DFT results

With r²SCAN, we obtain for Co2 Ga2 Ge1 (space group P-3m1, no. 164) a V/N of 13.3 Å3/atom.